Calculated properties

crystal & theory & remark & result \\
\hline
interface of CdxZn1−xO (x = 0.0625) with MgxZn1−xO (x = 0.125) (substrate: Mg0.25Zn0.75O(0001)) & HSE06+SOC & this method failed a lab check: barrier for holes & VBO (Cd0.0625Zn0.9375O − Mg0.125Zn0.875O) 0.139 eV \\
interface of β-Al0.25In0.5Ga1.25O3 with β-(AlxGa1−x)2O3 (x = 0.375) (substrate: β-Ga2O3(010)) & a dielectric-dependent hybrid+SOC & this method failed a lab check: barrier for holes & VBO (β-Al0.25In0.5Ga1.25O3 − β-Al0.75Ga1.25O3) 0.100 eV \\
In0.625Al0.375P/Ge on AlAs0.875Sb0.125(110) & HSE06+SOC & - & VBO (In0.625Al0.375P − Ge) -1.28 eV; calculated band gap Eg of In0.625Al0.375P 2.26 eV; calculated band gap Eg of Ge 0.466 eV \\
interface of PbZrxTi1−xO3 (x = 0.5) with SrSnO3 (substrate: SrSnO3(001)) & a dielectric-dependent hybrid+SOC & - & VBO (PbZr0.5Ti0.5O3 − SrSnO3) 1.52 eV; calculated band gap Eg of PbZr0.5Ti0.5O3 3.16 eV; calculated band gap Eg of SrSnO3 4.28 eV \\
interface of BaTiO3 with CaSnO3 (substrate: BaTiO3(001)) & a dielectric-dependent hybrid+SOC & - & VBO (BaTiO3 − CaSnO3) 1.02 eV; calculated band gap Eg of BaTiO3 3.19 eV; calculated band gap Eg of CaSnO3 4.80 eV \\
interface of SrxCa1−xTiO3 (x = 0.5) with KTaO3 (substrate: KTa0.5Sb0.5O3(001)) & a dielectric-dependent hybrid+SOC & - & VBO (Sr0.5Ca0.5TiO3 − KTaO3) 0.368 eV; calculated band gap Eg of Sr0.5Ca0.5TiO3 3.61 eV; calculated band gap Eg of KTaO3 3.78 eV \\
β-Ga2O3/β-Al0.25Ga1.75O3 on β-AlIn0.5Ga0.5O3(001) & a dielectric-dependent hybrid+SOC & this method failed a lab check: barrier for holes & VBO (β-Ga2O3 − β-Al0.25Ga1.75O3) -0.0134 eV \\
interface of InxGa1−xP (x = 0.6875) with Ge (substrate: Ge(110)) & HSE06+SOC & - & VBO (In0.6875Ga0.3125P − Ge) -0.869 eV; calculated band gap Eg of In0.6875Ga0.3125P 1.69 eV; calculated band gap Eg of Ge 0.716 eV \\
interface of AlN with InxAl1−xN (x = 0.0625) (substrate: Al0.5Ga0.5N(0001)) & HSE06+SOC & this method failed a lab check: barrier for holes & VBO (AlN − In0.0625Al0.9375N) 0.0110 eV \\
interface of Zn0.6875Cd0.3125S0.3125Se0.6875 with GaAs0.125P0.5Sb0.375 (substrate: Ge(110)) & HSE06+SOC & - & VBO (Zn0.6875Cd0.3125S0.3125Se0.6875 − GaAs0.125P0.5Sb0.375) -1.27 eV; calculated band gap Eg of Zn0.6875Cd0.3125S0.3125Se0.6875 2.12 eV; calculated band gap Eg of GaAs0.125P0.5Sb0.375 1.26 eV \\
interface of Ge with Hg0.125Cd0.3125Mg0.5625S (substrate: Ge(110)) & HSE06+SOC & - & VBO (Ge − Hg0.125Cd0.3125Mg0.5625S) 2.37 eV; calculated band gap Eg of Ge 0.716 eV; calculated band gap Eg of Hg0.125Cd0.3125Mg0.5625S 2.88 eV \\
Si0.0625Ge0.9375/Al0.5Ga0.5As0.5P0.4375Sb0.0625 on Ge(110) & HSE06+SOC & - & VBO (Si0.0625Ge0.9375 − Al0.5Ga0.5As0.5P0.4375Sb0.0625) 0.887 eV; calculated band gap Eg of Si0.0625Ge0.9375 0.740 eV; calculated band gap Eg of Al0.5Ga0.5As0.5P0.4375Sb0.0625 1.84 eV \\